Relaxed structures from a DFT study of interstitial N at the threading mixed (a+c) dislocation in GaN (P63mc)

They can include metastable forms and reference structures, such as a clean host or a free molecule. Learned potentials proposed many of the starting structures, and made any amorphous part.

The defect in the dipole's cell (Ga336N337, charge +1), relaxed in r2SCAN:
673
Lattice="19.2073 -19.3712 2.4399 18.9034 19.3712 -3.2153 0 0 10.3674" pbc="T T T"
N 21.726 9.217 -1.772
N 16.992 11.975 -1.833
N 23.355 11.997 -1.786
N 20.196 11.98 -1.739
N 15.554 14.807 -1.706
N 18.773 14.76 -1.616
N 21.949 14.762 -1.617
Ga 28.048 7.467 -1.512
Ga 13.704 10.125 -1.523
Ga 15.306 7.273 -1.369
Ga 26.462 10.17 -1.373
N 20.639 17.538 -1.407
N 17.462 17.564 -1.402
Ga 16.92 10.096 -1.252
Ga 15.388 12.905 -1.255
Ga 24.925 7.43 -1.208
Ga 23.317 10.16 -1.176
Ga 24.956 12.919 -1.179
Ga 26.627 4.726 -1.146
Ga 18.559 7.342 -1.134
Ga 21.767 7.392 -1.087
Ga 20.136 10.128 -1.136
Ga 18.61 12.888 -1.095
Ga 21.801 12.906 -1.073
Ga 23.507 4.664 -0.953
Ga 28.593 2.108 -0.859
Ga 20.334 4.617 -0.919
Ga 17.216 15.694 -0.94
Ga 20.399 15.674 -0.909
Ga 32.147 1.236 -0.683
Ga 22.28 1.883 -0.651
Ga 25.427 1.952 -0.727
Ga 19.096 18.454 -0.686
Ga 35.316 0.994 -0.638
Ga 19.128 1.83 -0.631
Ga 24.175 -0.86 -0.353
Ga 27.293 -0.746 -0.421
N 32.609 4.845 -0.355
N 7.078 4.641 -0.273
Ga 12.846 0.539 -0.125
Ga 34.159 3.79 -0.138
N 10.354 4.575 -0.103
N 8.861 7.392 -0.055
Ga 26.206 -3.593 -0.009
Ga 9.881 0.843 0.037
Ga 6.732 0.915 0.048
Ga 3.566 0.923 0.063
N 10.524 10.191 0.112
N 12.121 7.317 0.233
N 31.434 -4.466 0.271
Ga 16.793 -3.793 0.31
Ga 5.441 3.696 0.271
Ga 8.652 3.663 0.339
N 29.544 4.833 0.281
Ga 29.584 -3.784 0.366
N 13.723 4.402 0.413
N 27.986 7.485 0.431
N 13.736 10.155 0.449
Ga 7.206 6.465 0.461
Ga 11.927 3.57 0.565
N 15.335 7.273 0.603
N 26.414 10.192 0.572
N 12.208 -4.763 0.724
Ga 31.205 4.158 0.685
Ga 10.427 6.406 0.651
N 24.898 7.425 0.737
N 16.932 10.109 0.712
N 15.396 12.938 0.707
Ga 15.404 -6.579 0.829
Ga 31.334 -6.4 0.789
N 26.597 4.7 0.797
N 18.572 7.327 0.827
N 20.128 10.134 0.821
N 23.289 10.171 0.774
N 24.906 12.953 0.77
N 10.649 -7.425 0.882
N 17.126 4.504 0.927
Ga 29.613 6.632 0.9
N 21.765 7.379 0.867
Ga 12.087 9.188 0.886
N 18.592 12.912 0.864
N 21.766 12.931 0.88
N 20.359 4.585 1.04
N 23.518 4.633 0.997
Ga 13.678 6.28 1.029
N 17.161 15.718 1.013
N 20.347 15.707 1.044
N 33.496 -1.693 1.066
N 28.64 2.027 1.09
Ga 28.028 9.285 1.061
Ga 13.722 12.013 1.121
N 7.561 -7.381 1.235
Ga 13.85 -4.056 1.183
N 25.471 1.892 1.227
Ga 15.295 9.154 1.21
Ga 12.283 -6.576 1.331
N 9.233 -4.659 1.268
Ga 33.192 -3.575 1.333
N 30.275 -0.61 1.343
N 35.347 1.011 1.323
N 32.221 1.287 1.267
N 16.003 1.642 1.349
N 19.156 1.786 1.327
N 22.315 1.844 1.305
Ga 26.512 6.544 1.304
Ga 24.893 9.255 1.34
N 19.036 18.488 1.269
Ga 28.21 3.866 1.391
Ga 16.961 6.394 1.41
Ga 18.531 9.189 1.417
Ga 16.968 11.957 1.386
Ga 23.359 11.994 1.449
Ga 15.498 14.77 1.442
Ga 10.698 -9.228 1.496
N 6.175 -4.603 1.503
N 27.326 -0.834 1.533
Ga 20.199 6.451 1.548
Ga 23.38 6.49 1.511
Ga 21.734 9.226 1.459
Ga 20.184 11.971 1.488
N 11.202 -1.979 1.564
N 21.062 -0.955 1.645
N 24.208 -0.909 1.598
Ga 15.596 3.512 1.583
Ga 18.743 14.739 1.594
Ga 21.93 14.748 1.611
N 8.062 -1.843 1.689
N 14.759 -1.359 1.7
N 17.893 -1.051 1.714
Ga 18.806 3.656 1.739
Ga 25.137 3.757 1.657
Ga 9.174 -6.498 1.78
Ga 10.837 -3.818 1.85
N 4.903 -1.827 1.772
Ga 35.152 -0.858 1.787
N 12.828 0.574 1.804
Ga 21.994 3.71 1.755
N 34.145 3.85 1.797
Ga 17.427 17.537 1.823
Ga 20.608 17.517 1.818
N 23.019 -3.701 1.925
N 26.207 -3.664 1.942
Ga 32.079 -0.602 1.852
Ga 27.136 1.07 1.916
Ga 30.357 1.547 1.945
N 19.87 -3.741 2.009
N 3.59 0.946 2.018
N 6.755 0.945 2.002
N 9.896 0.888 1.988
Ga 23.946 0.971 2.014
N 23.067 -14.723 2.129
Ga 7.78 -3.703 2.139
Ga 17.659 0.835 2.097
Ga 20.789 0.921 2.063
Ga 33.834 2.003 2.087
N 19.899 -14.719 2.193
N 21.626 -6.481 2.181
N 24.818 -6.453 2.164
N 16.771 -3.875 2.247
N 29.445 -3.584 2.239
Ga 28.977 -1.654 2.233
Ga 14.648 0.581 2.248
N 5.467 3.722 2.229
N 21.632 -11.977 2.27
N 24.828 -11.968 2.255
N 23.273 -9.221 2.258
N 26.487 -9.203 2.322
N 28.051 -6.421 2.321
Ga 4.654 -3.687 2.267
Ga 25.831 -1.77 2.318
N 8.685 3.703 2.302
N 16.784 -14.655 2.381
N 18.479 -11.964 2.43
N 20.099 -9.241 2.356
N 18.48 -6.529 2.366
Ga 19.538 -1.877 2.428
Ga 22.686 -1.828 2.36
Ga 12.878 -1.4 2.406
Ga 9.709 -0.999 2.389
N 7.231 6.489 2.421
Ga 19.6 -18.443 2.538
Ga 16.383 -2.031 2.527
Ga 3.358 -0.919 2.505
Ga 6.528 -0.926 2.46
N 11.962 3.602 2.524
N 31.079 3.719 2.482
N 16.949 -9.242 2.615
Ga 24.633 -4.577 2.646
N 10.464 6.433 2.617
Ga 21.472 -15.681 2.731
N 15.353 -11.909 2.747
N 31.362 -6.376 2.735
Ga 21.478 -4.617 2.677
Ga 27.818 -4.532 2.741
Ga 11.562 1.701 2.719
Ga 2.04 1.849 2.745
Ga 8.384 1.82 2.733
Ga 5.21 1.853 2.721
Ga 18.334 -15.669 2.839
Ga 23.232 -7.369 2.837
N 15.346 -6.55 2.768
N 29.566 6.519 2.836
Ga 20.062 -12.916 2.942
Ga 23.22 -12.908 2.856
Ga 21.696 -10.151 2.936
Ga 24.869 -10.13 2.913
Ga 20.088 -7.406 2.945
Ga 26.426 -7.342 2.902
Ga 18.385 -4.677 2.851
Ga 7.097 4.613 2.95
Ga 32.677 4.675 2.875
N 12.116 9.2 2.858
Ga 28.08 -10.127 3.046
N 13.795 -9.227 3.009
N 13.73 -3.768 3.001
N 13.735 6.299 3.007
N 27.984 9.239 3.001
Ga 18.554 -10.158 3.116
Ga 10.358 4.53 3.11
N 13.702 12.098 3.089
Ga 16.938 -12.879 3.174
N 12.21 -11.878 3.202
Ga 16.973 -7.43 3.231
Ga 29.674 -7.307 3.166
N 26.46 6.496 3.247
Ga 8.846 7.373 3.163
N 15.311 9.176 3.18
N 12.22 -6.517 3.271
Ga 15.318 -4.715 3.325
N 33.118 -3.597 3.288
N 28.117 3.763 3.327
N 24.865 9.236 3.285
Ga 10.48 10.18 3.326
Ga 15.424 -10.125 3.446
N 10.642 -9.195 3.438
Ga 31.388 -4.537 3.39
N 16.982 6.383 3.375
Ga 12.08 7.292 3.442
N 18.541 9.19 3.377
N 21.725 9.218 3.412
N 16.981 11.978 3.351
N 20.193 11.981 3.445
N 23.355 11.996 3.398
N 15.605 14.793 3.42
N 15.534 3.525 3.522
Ga 29.754 4.72 3.543
N 20.188 6.43 3.504
N 23.346 6.46 3.46
Ga 13.852 -12.758 3.606
N 25.07 3.707 3.602
Ga 13.753 4.414 3.646
N 18.795 14.76 3.555
N 21.955 14.763 3.564
Ga 13.845 -7.436 3.668
N 9.112 -6.455 3.723
N 35.08 -0.846 3.739
N 18.764 3.628 3.697
N 21.945 3.667 3.708
Ga 28.066 7.441 3.677
Ga 13.677 10.162 3.652
N 10.74 -3.732 3.785
N 32.069 -0.585 3.794
N 30.23 1.329 3.846
Ga 15.298 7.284 3.812
Ga 26.469 10.16 3.812
N 20.627 17.544 3.776
N 17.425 17.588 3.789
Ga 12.272 -10.093 3.868
N 27.04 1.021 3.87
Ga 16.914 10.099 3.93
Ga 15.373 12.907 3.918
Ga 12.355 -4.72 3.97
N 17.609 0.794 4.046
N 20.733 0.87 4.015
N 23.877 0.914 3.968
N 33.835 2.083 4.027
Ga 26.634 4.729 4.041
Ga 18.557 7.344 4.049
Ga 24.929 7.429 3.976
Ga 20.135 10.128 4.047
Ga 23.318 10.159 4.008
Ga 24.959 12.916 4.005
Ga 10.716 -7.408 4.127
N 7.709 -3.652 4.085
Ga 17.08 4.556 4.14
Ga 21.768 7.392 4.096
Ga 18.608 12.888 4.087
Ga 21.801 12.906 4.11
N 4.595 -3.647 4.218
Ga 33.422 -1.766 4.247
N 28.889 -1.671 4.2
N 14.609 0.554 4.18
Ga 23.508 4.664 4.229
Ga 17.289 15.708 4.246
N 22.63 -1.883 4.313
N 25.771 -1.834 4.271
N 12.821 -1.321 4.341
N 9.647 -0.945 4.349
Ga 28.569 2.108 4.34
Ga 20.333 4.618 4.264
Ga 20.417 15.678 4.274
N 19.485 -1.934 4.381
N 6.465 -0.879 4.416
Ga 25.419 1.953 4.443
N 19.623 -18.422 4.494
Ga 7.589 -7.381 4.479
Ga 9.263 -4.686 4.513
N 16.379 -2.111 4.477
N 3.298 -0.88 4.459
Ga 35.303 0.977 4.548
Ga 32.155 1.306 4.464
Ga 22.276 1.883 4.532
Ga 19.086 18.466 4.499
N 21.425 -4.66 4.629
N 24.602 -4.61 4.61
Ga 30.294 -0.475 4.568
Ga 15.977 1.717 4.572
Ga 19.125 1.831 4.552
N 21.492 -15.66 4.684
Ga 6.169 -4.619 4.739
N 27.794 -4.533 4.726
Ga 27.252 -0.724 4.728
N 11.497 1.789 4.677
N 1.987 1.886 4.699
N 5.163 1.893 4.676
N 8.342 1.87 4.689
N 18.343 -15.648 4.788
N 23.233 -12.889 4.811
N 23.217 -7.383 4.793
N 18.306 -4.737 4.796
Ga 11.149 -2.069 4.798
Ga 24.166 -0.862 4.825
N 32.556 4.779 4.8
N 20.057 -12.901 4.891
N 21.685 -10.148 4.887
N 24.881 -10.119 4.871
N 20.045 -7.427 4.893
N 26.442 -7.336 4.865
Ga 8.03 -1.878 4.916
Ga 14.727 -1.281 4.938
Ga 17.867 -0.99 4.937
Ga 21.028 -0.913 4.873
N 7.078 4.645 4.912
N 28.104 -10.118 5.011
Ga 29.327 -3.424 4.958
Ga 4.874 -1.849 5
Ga 34.161 3.806 5.048
N 16.91 -12.863 5.115
N 18.52 -10.16 5.06
N 29.686 -7.31 5.134
Ga 12.845 0.541 5.059
N 10.353 4.577 5.081
N 8.864 7.402 5.131
Ga 18.082 -17.505 5.249
N 16.903 -7.467 5.174
N 30.947 -4.424 5.22
Ga 19.846 -3.703 5.244
Ga 22.975 -3.664 5.155
Ga 26.136 -3.598 5.178
Ga 9.88 0.844 5.22
Ga 3.563 0.923 5.247
Ga 6.73 0.915 5.232
N 15.2 -4.81 5.262
N 10.535 10.215 5.3
Ga 19.95 -14.755 5.429
Ga 23.103 -14.75 5.359
N 15.362 -10.158 5.387
Ga 21.617 -6.457 5.413
Ga 24.788 -6.424 5.387
N 12.122 7.322 5.416
N 13.768 -12.847 5.539
Ga 21.658 -11.989 5.504
Ga 24.836 -11.977 5.482
Ga 23.273 -9.213 5.488
Ga 26.471 -9.193 5.543
Ga 28.011 -6.367 5.529
Ga 16.787 -3.795 5.496
Ga 5.441 3.698 5.455
Ga 8.652 3.665 5.523
N 29.68 4.704 5.479
Ga 16.851 -14.711 5.615
Ga 20.119 -9.236 5.593
N 13.769 -7.476 5.608
Ga 18.494 -6.506 5.608
N 13.719 4.405 5.595
Ga 7.209 6.47 5.644
N 28.022 7.441 5.612
N 13.744 10.156 5.623
Ga 18.524 -11.986 5.669
Ga 11.926 3.571 5.748
N 12.21 -10.136 5.806
Ga 10.428 6.409 5.834
N 15.335 7.272 5.785
N 26.428 10.175 5.755
Ga 16.986 -9.264 5.859
Ga 31.216 -6.262 5.927
N 12.205 -4.768 5.907
N 24.91 7.419 5.922
N 16.937 10.105 5.895
N 15.425 12.948 5.887
Ga 15.403 -11.971 6
Ga 15.4 -6.585 6.014
Ga 31.301 3.808 5.974
N 26.625 4.691 5.982
N 18.574 7.325 6.011
N 21.768 7.379 6.049
N 20.131 10.132 6.004
N 23.295 10.167 5.957
N 18.605 12.912 6.046
N 24.913 12.946 5.953
N 10.65 -7.434 6.066
N 17.126 4.503 6.11
Ga 29.655 6.537 6.059
Ga 12.093 9.192 6.067
N 21.773 12.929 6.063
N 33.439 -1.682 6.226
N 20.359 4.585 6.223
N 23.519 4.639 6.178
Ga 13.678 6.28 6.212
Ga 28.043 9.253 6.238
N 17.235 15.723 6.199
N 20.375 15.708 6.228
Ga 13.848 -9.267 6.254
N 32.005 1.895 6.26
N 28.618 1.994 6.293
Ga 13.756 12.001 6.286
N 7.563 -7.388 6.421
Ga 13.847 -4.061 6.368
N 25.432 1.919 6.398
Ga 15.301 9.15 6.391
Ga 12.284 -11.931 6.451
Ga 12.282 -6.581 6.516
N 9.234 -4.663 6.452
N 30.296 -0.486 6.495
N 35.262 1.06 6.513
N 16.002 1.641 6.532
N 19.152 1.786 6.51
N 22.304 1.846 6.487
Ga 26.53 6.536 6.487
Ga 24.9 9.249 6.523
N 19.059 18.496 6.451
Ga 28.253 3.85 6.566
Ga 16.962 6.392 6.593
Ga 18.536 9.185 6.601
Ga 21.738 9.225 6.643
Ga 16.985 11.948 6.568
Ga 23.365 11.99 6.632
Ga 10.704 -9.239 6.682
N 6.177 -4.606 6.686
Ga 33.575 -3.482 6.698
N 11.201 -1.981 6.748
N 27.205 -0.733 6.66
Ga 20.202 6.451 6.731
Ga 23.384 6.493 6.694
Ga 20.193 11.967 6.672
Ga 15.641 14.741 6.717
N 21.057 -0.955 6.829
N 24.193 -0.904 6.78
Ga 15.599 3.511 6.769
Ga 25.138 3.775 6.839
Ga 18.79 14.733 6.794
Ga 21.947 14.745 6.798
N 8.061 -1.844 6.872
N 14.758 -1.36 6.884
N 17.891 -1.052 6.898
Ga 18.807 3.656 6.922
Ga 21.995 3.712 6.938
Ga 9.176 -6.502 6.963
Ga 10.837 -3.821 7.033
N 4.899 -1.826 6.955
Ga 35.11 -0.797 6.967
N 12.827 0.572 6.988
N 34.133 3.915 6.997
Ga 17.463 17.545 7.008
Ga 20.625 17.519 7.005
N 23.033 -3.698 7.113
Ga 27.069 1.145 7.116
Ga 30.341 1.42 7.134
N 18.027 -17.467 7.205
N 19.874 -3.743 7.195
N 26.257 -3.636 7.154
Ga 31.802 -1.29 7.21
N 3.58 0.948 7.203
N 6.752 0.945 7.186
N 9.894 0.887 7.172
Ga 20.783 0.921 7.247
Ga 23.93 0.978 7.198
N 23.067 -14.722 7.313
N 24.83 -6.441 7.346
Ga 7.782 -3.705 7.323
N 29.452 -3.321 7.328
Ga 17.657 0.834 7.281
Ga 33.721 2.079 7.258
N 19.899 -14.721 7.377
N 24.831 -11.961 7.44
N 23.277 -9.215 7.443
N 21.63 -6.48 7.365
N 16.772 -3.877 7.432
Ga 28.833 -1.335 7.36
Ga 14.647 0.58 7.432
N 5.466 3.722 7.412
N 21.633 -11.975 7.454
N 20.099 -9.241 7.539
N 26.499 -9.185 7.506
N 28.089 -6.364 7.504
Ga 4.659 -3.688 7.451
Ga 22.679 -1.826 7.546
Ga 25.808 -1.75 7.523
N 8.684 3.702 7.486
N 16.788 -14.652 7.558
N 18.478 -11.964 7.613
N 18.479 -6.532 7.55
Ga 19.536 -1.878 7.612
Ga 12.878 -1.401 7.59
Ga 9.709 -1 7.573
Ga 6.527 -0.926 7.644
N 7.233 6.49 7.604
Ga 19.595 -18.448 7.723
N 30.65 -3.247 7.664
Ga 16.382 -2.033 7.711
Ga 3.354 -0.917 7.689
N 11.961 3.6 7.707
N 16.942 -9.25 7.8
Ga 24.66 -4.567 7.835
N 10.465 6.43 7.8
Ga 21.472 -15.682 7.915
N 15.336 -11.932 7.937
N 31.407 -6.307 7.929
Ga 21.487 -4.616 7.862
Ga 11.561 1.7 7.903
Ga 8.382 1.819 7.916
Ga 2.028 1.852 7.928
Ga 5.206 1.853 7.904
N 31.062 3.852 7.852
Ga 18.331 -15.673 8.02
Ga 23.222 -12.905 8.04
Ga 23.241 -7.363 8.021
N 15.344 -6.555 7.952
Ga 18.387 -4.679 8.034
Ga 27.876 -4.504 7.994
N 29.541 6.576 7.999
N 12.13 9.189 8.04
Ga 20.061 -12.916 8.125
Ga 21.699 -10.149 8.119
Ga 24.876 -10.121 8.095
Ga 20.091 -7.405 8.128
Ga 26.447 -7.321 8.074
Ga 7.096 4.613 8.133
Ga 32.655 4.771 8.073
Ga 28.09 -10.113 8.229
N 13.79 -9.236 8.192
N 13.73 -3.771 8.184
N 13.739 6.293 8.191
N 27.975 9.257 8.179
Ga 18.554 -10.158 8.299
Ga 29.719 -7.275 8.346
Ga 10.358 4.528 8.293
Ga 8.849 7.371 8.346
N 13.772 12.024 8.259
Ga 16.937 -12.879 8.359
N 12.21 -11.894 8.383
Ga 16.971 -7.436 8.414
N 26.457 6.497 8.432
N 15.329 9.154 8.363
N 12.22 -6.522 8.455
Ga 15.318 -4.718 8.509
N 28.108 3.758 8.505
N 24.863 9.237 8.469
Ga 10.497 10.166 8.51
Ga 15.415 -10.142 8.628
N 10.646 -9.205 8.621
N 33.359 -3.555 8.566
N 16.987 6.376 8.558
N 23.344 6.459 8.644
Ga 12.083 7.283 8.626
N 18.545 9.187 8.561
Ga 31.701 -4.551 8.742
N 15.537 3.522 8.707
Ga 29.692 4.801 8.714
N 20.189 6.429 8.687
Ga 13.823 -12.83 8.768
N 25.064 3.707 8.785
Ga 13.756 4.41 8.831
Ga 13.843 -7.443 8.851
N 9.115 -6.46 8.906
N 35.13 -0.812 8.911
N 18.766 3.625 8.88
N 21.944 3.667 8.891
N 10.741 -3.735 8.968
N 32.052 -0.688 8.992
Ga 12.272 -10.113 9.053
N 27.044 1.03 9.071
N 30.263 1.281 9.066
Ga 12.356 -4.724 9.154
N 17.612 0.794 9.23
N 20.737 0.87 9.2
N 23.883 0.917 9.153
N 33.791 2.068 9.216
Ga 10.717 -7.417 9.31
N 7.714 -3.654 9.268
N 28.831 -1.662 9.251
Ga 17.084 4.552 9.325
N 4.606 -3.649 9.401
N 14.61 0.553 9.364
N 22.639 -1.883 9.499
N 25.783 -1.824 9.471
Ga 33.529 -1.707 9.504
N 12.823 -1.323 9.525
N 9.65 -0.946 9.532
N 19.491 -1.933 9.565
N 3.309 -0.879 9.642
N 6.47 -0.879 9.599
N 19.594 -18.412 9.681
Ga 7.596 -7.393 9.66
Ga 9.266 -4.69 9.696
N 16.383 -2.109 9.661
N 21.445 -4.657 9.813
N 24.655 -4.607 9.792
Ga 30.251 -0.574 9.811
Ga 15.979 1.715 9.756
N 21.488 -15.659 9.868
Ga 6.177 -4.624 9.922
N 27.971 -4.548 9.949
N 11.498 1.788 9.861
N 1.991 1.889 9.881
N 5.166 1.893 9.859
N 8.344 1.869 9.873
N 18.333 -15.636 9.97
N 23.234 -12.889 9.994
N 23.229 -7.377 9.976
N 26.456 -7.34 10.038
N 18.315 -4.733 9.978
Ga 11.151 -2.071 9.982
N 20.059 -12.898 10.074
N 21.69 -10.145 10.07
N 24.885 -10.119 10.052
N 20.052 -7.422 10.076
Ga 8.034 -1.88 10.099
Ga 14.729 -1.281 10.122
Ga 17.871 -0.99 10.121
Ga 21.034 -0.913 10.057
N 18.526 -10.152 10.243
N 28.114 -10.114 10.194
Ga 4.881 -1.851 10.184
N 16.918 -12.845 10.301
N 29.742 -7.3 10.318
Ga 23.003 -3.663 10.336
Ga 18.047 -17.487 10.43
N 16.909 -7.457 10.356
N 15.204 -4.805 10.446
Ga 19.858 -3.702 10.425
Ga 23.101 -14.75 10.542
Ga 19.946 -14.751 10.611
N 15.37 -10.134 10.567
Ga 21.625 -6.455 10.597
Ga 24.803 -6.423 10.573
N 13.773 -12.784 10.711
Ga 21.661 -11.987 10.687
Ga 24.836 -11.978 10.665
Ga 23.277 -9.211 10.671
Ga 26.473 -9.201 10.728
Ga 28.029 -6.427 10.728
Ga 16.849 -14.689 10.806
Ga 20.124 -9.232 10.776
N 13.772 -7.466 10.791
Ga 18.501 -6.501 10.791
Ga 18.53 -11.977 10.853
N 12.209 -10.114 10.992
Ga 16.994 -9.252 11.04
Ga 15.411 -11.943 11.17
Ga 13.851 -9.256 11.436
Ga 12.272 -11.909 11.624
N 18.031 -17.455 12.383
